DFT results

HSE06-D3(BJ)//r2SCAN+rVV10 run on hydroxylated α-Al₂O₃(0001) with 15.3 bridging OH per nm², reaction O-H* + B(OEt)3 → O-B(OEt)2* + EtOH (first ligand exchange), 1.37 nm² supercell (remark: not checked against measurements) finished: reactant E_ad (negative for exothermic adsorption) = -1.05 eV, net energy change from isolated reactants to isolated products = -0.29 eV, reaction energy from isolated reactants to adsorbed products (before desorption) = -1.10 eV, energy of desorption of the volatile reaction product = 0.81 eV